Compound & System & Method & Remark & Result \\
\hline
hydroxylated α-cristobalite SiO$_2$(101) (single silanols, 4.9 OH/nm²) & surface O atom (bonded to Si, and to Zr of the adsorbate; 0.2 Å below the adsorbate-free surface's top heavy atom) beside the adsorbed product of the step O-Zr(C5H5)(NMe2)2* + O3 → O-Zr(C5H5)(NMe2)(NMeCH2-OOOH)* (earlier: ZrCp(NMe2)3 binds at O-H and loses NMe2 as HNMe2), surface coverage 0.61 nm⁻² & r²SCAN ΔSCF on r²SCAN+rVV10 geometries & its lab check passed, but had no case like this; the product may have lower forms & O 1s core ionization energy (relative to the vacuum level of the surface with no adsorbate, calibrated using one experimental peak) 536.66 eV; O 1s binding energy shift relative to the substrate peak -1.31 eV; initial-state O 1s chemical shift referenced to the substrate signal -0.45 eV; final-state contribution to the O 1s core-level shift relative to the substrate peak -0.86 eV \\
monoclinic HfO$_2$($\bar{1}$11) hydroxylated to 2.3 bridged and 2.3 terminal OH groups/nm² & surface O atom (bonded to 2 Hf, and to Hf of the adsorbate; 0.7 Å below the adsorbate-free surface's top heavy atom) beside the adsorbed product of the step O-H* + O-Hf(C5H5)(NMe2)2* → (O)2Hf(C5H5)(NMe2)* + HNMe2 (earlier: HfCp(NMe2)3 binds at O-H and loses NMe2 as HNMe2), surface coverage 0.76 nm⁻² & HSE06 ΔSCF on r²SCAN+rVV10 geometries & its lab check passed, but had no case like this; the product may have lower forms & O 1s core ionization energy (relative to the vacuum level of the surface with no adsorbate, calibrated using one experimental peak) 534.79 eV; O 1s binding energy shift relative to the substrate peak -0.41 eV \\
am-Al$_2$O$_3$ with a surface OH concentration of 7.2 per nm² & surface O atom (bonded to 3 Al; 3.0 Å below the adsorbate-free surface's top heavy atom) beside reacted SiMeCl3 (split into CH3Cl2Si (on O) and Cl (with no bond to the surface)), surface coverage 0.90 nm⁻² & r²SCAN ΔSCF on r²SCAN+rVV10 geometries & its lab check passed, but had no case like this; one small patch, and a learned potential made the glass; the surface is metastable, as it has a lower form; other products may be lower & O 1s core ionization energy (relative to the vacuum level of the surface with no adsorbate, calibrated using one experimental peak) 535.71 eV; O 1s binding energy shift relative to the substrate peak -0.32 eV; initial-state O 1s chemical shift referenced to the substrate signal -0.53 eV; final-state contribution to the O 1s core-level shift relative to the substrate peak 0.21 eV \\